{"formula": "Al on Hf's site in a stack of amorphous HfO2 between Ru(0001) electrodes", "case": "2.6 Å from the outermost atomic plane of the electrode at interface 1, coordinated by 5 O and 3 Ru, 10.5×10¹³ cm⁻²", "xc": "LAK", "remark": "one site in one model; includes another atom's leaving its site; includes a wider rearrangement of the stack; far spins add noise; not checked against measurements", "formation energy at the electrode's Fermi level (against fcc Al and hcp Hf) [eV]": 1.37}
{"formula": "H-substituted beta-Ga2O3 (C2/m, O-site fraction 1.67%, dopant concentration 9.5×10²⁰ cm⁻³)", "case": "r2SCAN cell dimensions of the dopant-free crystal, periodic neutral dopants, site 3-fold coordinated by Ga (1 of these tetrahedral), local point group m, spin-orbit effects excluded", "xc": "TASK on r²SCAN geometries", "remark": "the same calculation in HSE06 missed its lab check; another form is close in energy, and other methods may prefer it", "calculated change in the band gap on doping (between the host-like band edges) [eV]": 0.082}
{"formula": "Er-doped wurtzite GaN with Er on 41.7% of cation sites", "case": "zero external stress, single Ga28Er20N48 SQS cell, concerted ferroelectric switching via layered hexagonal geometry", "xc": "r²SCAN+rVV10", "remark": "4f levels left out", "volume per cation site (at the transition state) [Å³]": 26.69, "c/a ratio (at the transition state)": 1.320, "calculated band gap (at the transition state) [eV]": 1.53}
{"formula": "polar orthorhombic (Pca21) HfO2 with In on 6.25% of the cation sites and compensating vacancies on 1.56% of the O sites", "case": "cell and ions relaxed to zero stress, single Hf30In2O63 SQS cell, single-domain state, 1 along the long axis, 3 along P measured from the fluorite phase", "xc": "r2SCAN", "remark": "not checked against measurements", "piezoelectric constant d33 [pm/V]": -1.3, "piezoelectric constant d31 [pm/V]": -3.4, "piezoelectric constant d32 [pm/V]": -1.4, "piezoelectric constant d15 [pm/V]": -2.3, "piezoelectric constant d24 [pm/V]": 6.6, "piezoelectric constant d33,f of a clamped film (along c) [pm/V]": -2.67}
{"formula": "the reaction cyclo[C(CHC)CHCHCHCHCH]* → cyclo[C(CHC)CHCCHCHCH]* + H* on Ru(0001)", "xc": "r²SCAN+rVV10//rev-vdW-DF2", "remark": "the same calculation in rev-vdW-DF2 missed its lab check", "activation barrier from the adsorbed reactant [eV]": 0.88}
{"formula": "dissociation of adsorbed Al(CH3)3 into adsorbed Al(CH3)2 and CH3 on Al-terminated θ-CuAl2(001) with 4.1 preadsorbed CH3 per nm²", "case": "in-plane cell area 1.46 nm²", "xc": "harmonic transition-state theory on rev-vdW-DF2", "remark": "this method missed its lab check on clean surfaces' barriers; the surface itself rearranges; the saddle has no imaginary mode on a rigid slab; may be too fast, as any rise to the separated fragments isn't counted", "log10 of the forward rate constant in s⁻¹ (200 °C)": 8.0, "log10 of the forward rate constant in s⁻¹ (300 °C)": 8.6, "log10 of the forward rate constant in s⁻¹ (400 °C)": 9.0}
{"formula": "SiH3CH2CHCH2* dissociation to CH2CHCH2* + SiH3* on CoSi2(111)-Si", "xc": "rev-vdW-DF2", "remark": "not checked against measurements", "reaction energy (each species adsorbed separately) [eV]": -0.78}
{"formula": "a 5-atom Ru cluster on bare RuAl(110)", "case": "lowest flat-lying form", "xc": "PBEsol", "shortest Ru-Ru distance within the cluster [Å]": 2.37, "shortest distance to a surface Ru atom [Å]": 2.35, "net Bader charge on the cluster [e]": -1.80, "net Hirshfeld spin moment on the cluster [μB]": 0.0, "adhesion energy against the free cluster frozen in this shape (positive if bound) [eV]": 16.69}
{"formula": "nitrided SiO2/Si(001)", "case": "Si atom (bonded to 4 O at 1.60 to 1.61 Å; 4.0 Å into the amorphous SiO2 from the interface) in a stack", "xc": "HSE06", "remark": "one small model of the interface", "intrinsic-atomic-orbital (IAO) charge of Si (ground state) [e]": 1.84}
{"formula": "gas-phase reaction ZrCp2Cl2 + H2O → ZrCpCl2(OH) + CpH", "xc": "PBE0-D3(BJ)", "remark": "not checked against measurements", "reaction enthalpy at 298 K [kJ/mol]": 31.0, "reaction entropy at 298 K and 1 bar [J/(mol K)]": 52}
{"formula": "the gas-phase reaction Al(CH3CH(CH2)CH3)2(N(CH3)2) → AlH(CH3CH(CH2)CH3)(N(CH3)2) + CH3C(CH2)CH3", "xc": "transition-state theory on CCSD(T)//PBE0-D3(BJ) with Lindemann falloff", "remark": "the same calculation in ωB97M-V missed its lab check on main-group rates", "log10 of the rate constant in s⁻¹ (300 °C, in 100 Pa of N2)": 0.1}
{"formula": "amorphous SiO2 slab with 4.1 Si-bound CH3 groups per nm² of surface", "case": "etch step (*O)2Si(CH3)2 + HF(g) + NH3(g) → (*O)SiF(CH3)2 + *OH + NH3(g) (HF breaking the Si-O back bond, with NH3 as the proton's relay), Si center, neighbors before reaction O (1.64 Å), O (1.65 Å), C (1.84 Å) and C (1.85 Å), scission of the 1.64 Å bond, 1.45 nm² cell", "xc": "r²SCAN+rVV10", "remark": "one patch of a glass that a learned potential made; one site of one small amorphous model", "calculated gap of the thin slab with its surface states (before the step) [eV]": 6.14}
{"formula": "fluorine atom replacing tellurium in a free-standing 2H-WTe2 monolayer", "xc": "r²SCAN+rVV10", "remark": "not checked against measurements", "formation energy when neutral (from F2 gas and solid Te) [eV]": -1.04}
{"formula": "ScAl", "sg": "Pm-3m", "case": "antisite–interstitial pair (Sc_Al + Al_i), most stable configuration found", "xc": "r²SCAN + dilute-defect thermodynamics with r²SCAN vibrations", "remark": "not checked against measurements", "log10 of the equilibrium concentration per lattice site at 400 °C (stoichiometric crystal)": -24.9, "log10 of the equilibrium concentration per lattice site at 400 °C (0.2 at.% excess Al)": -26.8, "log10 of the equilibrium concentration per lattice site at 400 °C (0.2 at.% excess Sc)": -23.2}
{"formula": "4H-SiC", "sg": "P63mc", "case": "interstitial Co, net spin 2 μB at charge +1 and 1 μB at charge 0, in a metastable form at charge 0", "xc": "DD-r²SCAN", "remark": "one charge is never the lowest (negative U); such values missed their lab check", "vertical photoionization energy (electron release from charge 0) [eV]": 1.98, "vertical emission energy if radiative (hole capture at charge 0) [eV]": 1.52}
{"formula": "clean tungsten (110) surface", "case": "reaction HfI4 → HfI3* + I* at a full inhibitor layer of pyridine (bound by pyridine → C5H4N* + ½ H2; 4.7 per nm²), less one molecule per cell,, A = 1.48 nm² per cell", "xc": "rev-vdW-DF2//r²SCAN+rVV10", "remark": "not checked against measurements; the inhibitors move aside, over an unknown barrier", "reaction energy (from the separated reactants to the adsorbed products) [eV]": -2.41}
{"formula": "Al3Ti", "sg": "I4/mmm", "case": "(211) slab, outer planes as cut: Al/Al/Ti/Al at depths of 0.0/0.4/0.8/1.3 Å, axes: 3.8 × 3.8 × 8.6 Å", "xc": "rev-vdW-DF2", "remark": "not checked against measurements; the surface reconstructs far from this termination", "surface energy (at mid-range chemical potentials) [J/m²]": 2.01, "surface energy (Al-poor limit) [J/m²]": 2.04, "surface energy (Al-rich limit) [J/m²]": 1.97}
{"formula": "Ti(NH2)Cl2* → Ti(HCl)(NH)Cl* on N/Ti-terminated TiN(100)", "xc": "harmonic transition-state theory on optB88-vdW//rev-vdW-DF2", "remark": "the same calculation in rev-vdW-DF2 missed its lab check on barriers", "log10 of the forward rate constant in s⁻¹ (200 °C)": -12.1, "log10 of the forward rate constant in s⁻¹ (300 °C)": -7.5, "log10 of the forward rate constant in s⁻¹ (400 °C)": -4.3, "log10 of the backward rate constant in s⁻¹ (300 °C)": 12.2}
{"formula": "gaseous InMeCl", "case": "name: chloro(methyl)indium", "xc": "ωB97M-V without VV10//ωB97X-D3(BJ)", "remark": "not checked against measurements", "mean static electronic polarizability [Å³]": 11.0}
{"formula": "the reaction N2* → 2 N* on Mo(110) precovered with 12.5 NH per nm²", "case": "1.12 nm² cell", "xc": "optB88-vdW//rev-vdW-DF2", "remark": "the same calculation in rev-vdW-DF2 missed its lab check on clean surfaces' barriers; the layer rearranges into a higher form than its reference, and a lower one may exist", "activation barrier from the adsorbed reactant [eV]": 1.24, "reverse activation barrier from the separately adsorbed products [eV]": 2.93, "energy of the transition state relative to the gas-phase reactant [eV]": 0.65, "energy of the transition state less that on the clean surface, both relative to the gas [eV]": 1.59}
{"formula": "amorphous HfO2 with 6.7 OH per nm², carrying the product of MoOCl4 → MoOCl3* + Cl*", "case": "reaction MoOCl3* + H2 → MoHOCl2* + HCl, 1.19 nm² cell, gas at 10 Pa", "xc": "transition-state theory on r²SCAN+rVV10", "remark": "not checked against measurements; a lower path may exist; one patch of a glass that a learned potential made; the precursor's own reaction is doubtful; the reference surface relaxed to a lower form", "Arrhenius activation energy of the reaction from the adsorbed state (250 °C) [eV]": 1.17, "log10 of the prefactor of the reaction from the adsorbed state in s⁻¹ (250 °C)": 8.7, "log10 of the rate constant of the reaction from the adsorbed state in s⁻¹ (250 °C)": -2.6, "log10 of the reaction probability per collision (250 °C)": -14.5}
{"formula": "gaseous PtCl(CO)2", "case": "name: dicarbonylchloroplatinum", "xc": "ωB97X-D3(BJ)", "Hirshfeld charge on the Pt atom [e]": 0.26, "Hirshfeld charge on the Cl atom [e]": -0.32, "least positive Hirshfeld charge on one carbonyl ligand [e]": 0.00, "most positive Hirshfeld charge on one carbonyl ligand [e]": 0.06, "Hirshfeld spin population on the Pt atom": 0.64, "Hirshfeld spin population on the Cl atom": 0.14}
{"formula": "cementite-type Co3C", "xc": "optB88-vdW//rev-vdW-DF2", "remark": "not checked against measurements", "energy of formation [eV per atom]": 0.13, "experiment": "formation enthalpy 16.511 kJ/mol (298 K)"}
{"formula": "Zn-Nb co-doped h-BN-like GaN (16.7% Zn, 8.33% Nb of cation sites), constrained to be planar", "case": "σ = 0, single SQS configuration, Ga36Zn8Nb4N48", "xc": "PBEsol", "remark": "not checked against measurements", "lattice constant a [Å]": 3.346, "lattice constant c [Å]": 4.692}
{"formula": "polar orthorhombic (Pca21) HfO2 with Al on 12.5% of the cation sites and compensating vacancies on 3.12% of the O sites, with the dopants clustered on neighbouring sites", "case": "stress-free, Hf28Al4O62 cell", "xc": "r²SCAN+rVV10", "effective coordination number of Al": 4.9, "mean bond length of Al [Å]": 1.876, "effective coordination number of Hf": 6.5, "mean bond length of Hf [Å]": 2.119, "effective coordination number of O": 3.2, "mean bond length of O [Å]": 2.082}
{"formula": "Si2CN4", "sg": "Aea2", "case": "In_{Si}", "xc": "r²SCAN with HSE06 band edges + a polaron self-interaction correction", "remark": "such peaks were too low in GaN; this method missed its lab check on levels", "emission peak if radiative (electron capture at charge 0) [eV]": 3.82}
{"formula": "amorphous In2O3", "case": "O atom (of a hydroxyl; neighbours In at 2.23 Å (which has 6 O), In at 2.32 Å (6 O), In at 2.33 Å (6 O); H at 0.970 Å; 0.97 Å from the defect) at interstitial H (charge +1; as a hydroxyl; nearest metals In at 2.5 Å, In at 2.6 Å, In at 2.7 Å, In at 2.8 Å and In at 3.0 Å)", "xc": "r²SCAN with a full core hole", "remark": "such values missed their lab check; a learned potential made the glass", "shift of the onset of the O K-edge absorption (relative to the same atom without the defect) [eV]": 1.93, "shift of the centroid of the O K-edge absorption (relative to the same atom without the defect) [eV]": 0.83}
{"formula": "diamond (C)", "case": "Ba_{C}", "xc": "DD-RSH-CAM", "remark": "not converged with the cell's size", "zero phonon line (electron capture at charge +1) [eV]": 3.64, "relaxation energy (electron capture at charge +1) [eV]": 0.30, "mean phonon energy (electron capture at charge +1) [meV]": 79, "lower bound on the Huang Rhys factor (electron capture at charge +1)": 3.8, "classical barrier to nonradiative capture (electron capture at charge +1) [eV]": 9.38, "emission peak if radiative (electron capture at charge +1) [eV]": 3.34}
{"formula": "clean Si(100)-p(2×2) surface with asymmetric dimers", "case": "C atom (bonded to O and Cr; one of 5 alike) of intact adsorbed Cr(CO)6, 0.85 nm⁻² coverage", "xc": "r²SCAN on r²SCAN+rVV10 geometries", "Bader charge of C (ground state) [e]": 0.92, "range of the initial-state C 1s shifts over the like atoms (highest less lowest) [eV]": 0.66}
{"formula": "Rh", "sg": "Fm-3m", "case": "kink in the A step (close-packed, with a square microfacet) on the (111) surface, unreconstructed, from the vicinal (9 7 13) surface with kinks 6.7 Å apart and terraces 8.9 Å wide, for the Rh atom with 6 neighbours within 3.20 Å", "xc": "PBEsol", "outward displacement from the bulk site (normal to the vicinal surface) [Å]": -0.15, "mean change in its bond lengths from the bulk [%]": -2.8, "centre of its occupied d states (relative to the Fermi level) [eV]": -2.22}
{"formula": "Al-for-N substitution in a monoclinic HfO2(010) stack with TiN(001) electrodes on both sides and 3.7 extra O per nm²", "case": "2.4 Å from the electrode surface plane at interface 1, coordinated by 5 Ti, 9.4×10¹³ cm⁻²", "xc": "HSE06", "remark": "one site in one model; the defect moves or rebonds away from this site; includes a wider rearrangement of the stack; only its sign was checked against measurements", "shift of the electron barrier (positive if the effective work function rises) [eV]": 0.00}
{"formula": "Au", "sg": "Fm-3m", "case": "in tension along [110], other stresses relaxed", "xc": "r2SCAN", "transverse strain (perpendicular to the load and to [001], at 1% tensile strain) [%]": -0.1, "transverse strain (perpendicular to the load and to [001], at 2.5% tensile strain) [%]": -0.1, "transverse strain (perpendicular to the load and to [001], at 3.1% tensile strain) [%]": -0.2, "transverse strain (perpendicular to the load and to [001], at 3.8% tensile strain) [%]": -0.2, "transverse strain (perpendicular to the load and to [001], at 4.3% tensile strain) [%]": -0.2, "transverse strain (perpendicular to the load and to [001], at 5% tensile strain) [%]": -0.2}